| compound | space group | system | functional | defect formation energy at mid-gap [eV] |
|---|---|---|---|---|
| ZrAuIn | F-43m | Ga_In, in the growth that favours it most | r2SCAN with HSE06 band edges | 0.21 |